DFT results

cubic diamond (C), Mg-O pair (Mg_C–O_C), charge 0, spin 1, about Cs symmetry, nucleus: C with 4 C at 1.53 to 1.55 Å, 6.61 Å from the atom with the most spin
functional: r2SCAN on HSE06 geometries
remark: the ground state is unsure
spin-up minus spin-down electron count in the atom's Voronoi cell: 0.033 electrons

alpha-Ge, C-N pair (C_Ge–N_Ge), at the measured lattice, charge -2, spin 1/2, about C1 symmetry, nucleus: Ge with 4 Ge at 2.46 to 2.52 Å, 5.59 Å from the atom with the most spin
functional: HSE06
remark: probably depends on the cell's size
spin-up minus spin-down electron count in the atom's Voronoi cell: 0.028 electrons
PAW-sphere s spin population of the atom: 0.004 electrons
PAW-sphere p spin population of the atom: 0.014 electrons

monoclinic HfO2 in P21/c, Ta-H pair (Ta_Hf–H_i), charge +1, spin 1/2, about C1 symmetry, nucleus: Hf with 7 O at 2.04 to 2.24 Å, 3.53 Å from the atom with the most spin
functional: HSE06
remark: this charge is never the stable one
spin-up minus spin-down electron count in the atom's Voronoi cell: 0.005 electrons
d contribution to the site's PAW-sphere spin magnetisation: 0.004 electrons

hafnium zirconium oxide (HfZrO4) in Pc, Cr substitutional on Hf (Cr_Hf), polar orthorhombic phase, Hf and Zr in alternate (001) planes, charge -2, spin 2, about C1 symmetry, nucleus: Cr with 5 O at 2.05 to 2.28 Å, part of the defect and with the most spin
functional: r2SCAN on HSE06 geometries
spin-up minus spin-down electron count in the atom's Voronoi cell: 3.681 electrons

zincite (ZnO), S-vacancy pair (S_O–Vac_Zn), charge +1, spin 1/2, about C1 symmetry, nucleus: Zn with 4 O at 1.94 to 1.98 Å, 3.57 Å from the atom with the most spin
functional: r2SCAN on HSE06 geometries
spin-up minus spin-down electron count in the atom's Voronoi cell: 0.008 electrons

diamond cubic Si, Au-Ga pair (Au_Si–Ga_Si), charge -1, spin 1/2, about Cs symmetry, nucleus: Si with 3 Si at 2.32 to 2.36 Å and 1 Au at 2.36 Å, 4.1 Å from the atom with the most spin
functional: DD-PBE0 on HSE06 geometries
spin-up minus spin-down electron count in the atom's Voronoi cell: 0.008 electrons

cassiterite (SnO2), In substitutional on Sn (In_Sn), charge 0, spin 1/2, about Cs symmetry, nucleus: Sn with 6 O at 2.01 to 2.17 Å, 2.17 Å from the atom with the most spin
functional: PBEsol on HSE06 geometries
spin-up minus spin-down electron count in the atom's Voronoi cell: -0.005 electrons

wurtzite GaN in P63mc, Al on Ga's site next to Cd on Ga's site, charge 0, spin 1/2, about Cs symmetry, nucleus: Cd with 4 N at 2.14 to 2.26 Å, part of the defect, 2.26 Å from the atom with the most spin
functional: DD-PBE0 on HSE06 geometries
spin-up minus spin-down electron count in the atom's Voronoi cell: 0.042 electrons

hexagonal La2O3 in P-3m1, Ge-N pair (Ge_La–N_O), charge +1, spin 1/2, on the O site with 4 La at a mean 2.39 Å, about C1 symmetry, nucleus: La with 6 O at 2.36 to 2.69 Å and 1 N at 2.73 Å, 2.73 Å from the atom with the most spin
functional: HSE06
remark: this charge is never the stable one
spin-up minus spin-down electron count in the atom's Voronoi cell: 0.015 electrons
PAW-sphere s spin population of the atom: 0.001 electrons
PAW-sphere p spin population of the atom: 0.006 electrons
d contribution to the site's PAW-sphere spin magnetisation: 0.003 electrons
atomic f spin population ρf (PAW sphere): 0.002 electrons

zinc-blende GaP, N-H pair (N_P–H_i), charge 0, spin 1/2, about C3v symmetry, nucleus: Ga with 1 H at 2.12 Å and 3 P at 2.33 Å, with the most spin
functional: DD-PBE0 on HSE06 geometries
spin-up minus spin-down electron count in the atom's Voronoi cell: 0.296 electrons

baddeleyite (ZrO2), Cl-N pair (Cl_O–N_O), charge -1, spin 1/2, on the O site with 4 Zr at a mean 2.21 Å and the O site with 3 Zr at a mean 2.09 Å, about C1 symmetry, nucleus: Zr with 6 O at 2.10 to 2.28 Å and 1 Cl at 2.42 Å, with the most spin
functional: DD-PBE0 on HSE06 geometries
spin-up minus spin-down electron count in the atom's Voronoi cell: 0.380 electrons

ZB GaAs, Zn-vacancy pair (Zn_Ga–Vac_As), charge +1, spin 1/2, about Cs symmetry, nucleus: Ga with 4 As at 2.45 to 2.47 Å, 4.03 Å from the atom with the most spin, mean of 2 alike
functional: PBEsol on HSE06 geometries
remark: this charge is never the stable one
spin-up minus spin-down electron count in the atom's Voronoi cell: 0.015 electrons

4H-SiC in P63mc, vanadium substitutional on Si paired with a Si vacancy defect, 4H polytype, charge -1, spin 1, on the hexagonal site of Si and the quasi-cubic site of Si, about Cs symmetry, nucleus: C with 1 V at 1.77 Å and 2 Si at 1.84 Å, 3.41 Å from the atom with the most spin
functional: r2SCAN on HSE06 geometries
spin-up minus spin-down electron count in the atom's Voronoi cell: 0.047 electrons

β-Ga2O3, Li-vacancy pair (Li_Ga–Vac_O), charge +1, spin 1/2, on the Ga site with 4 O at a mean 1.84 Å and the O site with 3 Ga at a mean 1.91 Å, about C1 symmetry, nucleus: Ga with 4 O at 1.83 to 1.89 Å, 1.89 Å from the atom with the most spin
functional: r2SCAN on HSE06 geometries
spin-up minus spin-down electron count in the atom's Voronoi cell: -0.007 electrons

zinc-blende SiGe in F-43m, Zn substitutional on Si (Zn_Si), an ordered alloy, charge 0, spin 1, about C3v symmetry, nucleus: Ge with 4 Si at 2.40 to 2.41 Å, 3.91 Å from the atom with the most spin, mean of 6 alike
functional: DD-PBE0 on HSE06 geometries
remark: probably depends on the cell's size
spin-up minus spin-down electron count in the atom's Voronoi cell: 0.026 electrons

hafnon (HfSiO4), Al-La pair (Al_Si–La_Hf), charge -1, spin 1/2, about C1 symmetry, nucleus: Hf with 8 O at 2.05 to 2.30 Å, 2.05 Å from the atom with the most spin
functional: HSE06
spin-up minus spin-down electron count in the atom's Voronoi cell: -0.013 electrons
PAW-sphere s spin population of the atom: -0.001 electrons
PAW-sphere p spin population of the atom: -0.001 electrons
d contribution to the site's PAW-sphere spin magnetisation: -0.013 electrons

zinc-blende InP, antisite In on the P sublattice (In_P), charge -1, spin 1/2, about Cs symmetry, nucleus: In with 3 P at 2.54 to 2.56 Å and 1 In at 2.79 Å, 2.79 Å from the atom with the most spin
functional: DD-PBE0 on HSE06 geometries
spin-up minus spin-down electron count in the atom's Voronoi cell: 0.217 electrons

wurtzite AlN in P63mc, Hf on Al's site next to Si on Al's site, charge +1, spin 1/2, about C1 symmetry, nucleus: Hf with 5 N at 2.02 to 2.76 Å, part of the defect and with the most spin
functional: DD-PBE0 on HSE06 geometries
remark: sensitive to the k-mesh
spin-up minus spin-down electron count in the atom's Voronoi cell: 0.485 electrons

α-Al2O3 in R-3c, Zr on Al's site next to interstitial H, charge -2, spin 1, about C3 symmetry, nucleus: Al with 6 O at 1.84 to 1.98 Å, 4.77 Å from the atom with the most spin, mean of 3 alike
functional: r2SCAN on HSE06 geometries
spin-up minus spin-down electron count in the atom's Voronoi cell: 0.003 electrons